Simulation summary

AgTi2As3 (P-4m2) by r²SCAN (remark: without LO-TO splitting) -> ω_max(Γ) 257 cm^-1
AsAu2CuSe4 (I-42m) by rVV10 -> density of states within about 0.2 eV of the Fermi energy 0.521 states/eV per atom
Cu2ZnI4 (I-42m) by HSE06 (remark: without LO-TO splitting) -> ω_max(Γ) 169 cm^-1
lithium magnesium zinc nitride Li2MgZnN2 (R3m) by PBEsol -> hole effective mass (harmonic mean over directions) 0.465 m_0, VRH shear modulus G 87.00 GPa, E_Hill 207.5 GPa, c11 225.0 GPa, c12 50.16 GPa
MnAl4 intermetallic (Im-3m) by r²SCAN -> density of states within about 0.4 eV of the Fermi energy 0.302 states/eV per atom, maximum zone-centre vibrational frequency of the computational cell 424.1 cm^-1, highest spin magnetic moment among all atomic sites 1.942 Bohr magnetons
potassium thallium oxide KTlO2 (P63/mmc) by SevenNet-l3i5 (machine-learned potential) -> formation energy per atom -1.1 eV/atom
Cu3In4 (R-3m) by HSE06 -> computed E_gap 0.0 eV
Mg2PdAl (P63/mmc) by r²SCAN -> density of states within about 0.2 eV of the Fermi energy 0.303 states/eV per atom
silver ruthenium bromide Ag2RuBr6 (R-3) by rVV10 -> total magnetic moment per atom 0.2 Bohr magnetons per atom
Nb3Se2Te4 (P3m1), at 1 GPa by r2SCAN+rVV10+SOC -> computed E_gap 0.0 eV
ordered Si0.25Ge0.75O2 (P1) by PBEsol -> computed E_gap 4.1 eV
As3In4N (Pmm2), lattice fixed to that of In4NP3 by optB88-vdW -> density of states within about 0.2 eV of the Fermi energy 0.045 states/eV per atom
magnesium zinc oxide MgZn2O3 (Immm) by r²SCAN -> volumetric mass density 5.851 g/cm3, average nearest-neighbor distance 2.113 Å, lattice parameter along the a axis 3.009 Å, lattice constant b 4.249 Å, length of lattice vector c 9.014 Å, smallest separation between any zinc atom and another atom 2.125 Å
ZrPtSSe3 (P3m1), +0.75% biaxial strain in the (0001) plane by r2SCAN+D3(BJ) -> lowest optical-branch frequency at the BZ center (negative for an imaginary mode) 27.16 cm^-1
magnesium phosphide MgP4 (P21/c), at p = 5 GPa by r²SCAN -> maximum first-shell Mg–neighbour separation r_max 2.775 Å, relative volume change -6.561 %
Sc2NbZn (P4/mmm), -2.4% biaxial strain in the (100) plane by TASK -> density of states within about 0.2 eV of the Fermi energy 0.721 states/eV per atom, ⟨vF⟩ 3.765 10⁵ m/s
chalcopyrite ZnSiAs2 (I-42d) by HSE06 -> computed smallest direct gap 1.769 eV [experimental value: smallest direct gap 2.13 eV (chalcopyrite, 298 K)]
potassium lithium tin telluride K2Li2SnTe4 (Fmm2) by LDA -> computed E_gap 1.0 eV
barium indium gallium oxide Ba6InGaO10 (I-42m), (001)-plane biaxial strain: +1.5% by CHGNet 0.3.0 (machine-learned potential) -> strain energy 1.898 meV per atom, avg. in-plane stress (+ = tension) 0.998 GPa
HfPt2Au (P4/mmm) by MACE-MPA-0 (machine-learned potential) -> lowest optical-branch frequency at the BZ center (negative for an imaginary mode) 85.89 cm^-1
sodium silver strontium sulfide NaAg3Sr2S4 (Cm) by r²SCAN -> mean interatomic distance between silver and its 4 nearest neighbouring atoms 2.680 Å
NbVMo2 intermetallic (F-43m) by PET-OMAD-S (machine-learned potential) (remark: without LO-TO splitting) -> ω_max(Γ) 274 cm^-1
potassium aluminum gallium telluride K2AlGaTe4 (I-42m) by SevenNet-0 (machine-learned potential) -> bulk modulus 17 GPa
BGaInP3 (P63mc), (0001)-plane biaxial strain: -2% by HSE06 -> computed E_gap 0.6 eV
CdLi2SSe2SiTe (Cm) by DD-r2SCANH -> computed smallest direct gap 3.328 eV
IrAg7 (Fm-3m), +3% biaxial strain in the (001) plane by BEEF-vdW (remark: without LO-TO splitting) -> ω_max(Γ) 166 cm^-1
In5P2As3 (Cm) by PBEsol -> θD from the mean sound velocity 257.2 K
Ta4ZrNb intermetallic (P2/m) by optB88-vdW (remark: doubtful: it includes the strain energy of another functional's geometry) -> alloy formation enthalpy from the I4/mmm parent compounds Ta2Nb and Ta2Zr 26.77 meV per atom
GaNbO4 (Pnc2) by HSE06 -> computed smallest direct gap 4.808 eV
4H-CSi (P63mc), at p = 5 GPa by PET-OMAD-S (machine-learned potential) -> VRH shear modulus G 179.9 GPa, E_Hill 429.4 GPa, c11 500.4 GPa, c12 132.3 GPa, c13 67.99 GPa, c33 562.9 GPa [experimental value: CSi (4H, P63mc) at ambient pressure: C11 507 GPa (298 K, Brillouin scattering); CSi (alpha, P63mc) at ambient pressure: shear modulus 186 GPa (293 K); CSi (hexagonal (4H, 6H), P63mc) at ambient pressure: C12 95 GPa (single crystal, one value given for both 4H and 6H), C13 56 GPa (single crystal, one value given for both 4H and 6H), C33 565 GPa (single crystal, one value given for both 4H and 6H); CSi (mixed 4H and 6H, P63mc) at ambient pressure: Young's modulus 440 GPa (ceramic, 1 wt% C added, 0.22 wt% O in powder, mainly 6H)]
Au3InSnBi intermetallic (R3), applied [11-20]–[1-100] shear of +5.4% by HISS+SOC -> computed E_gap 0.0 eV
Cd3S3Te2Zn2 (R3m) by r²SCAN -> formation energy per atom -0.7 eV/atom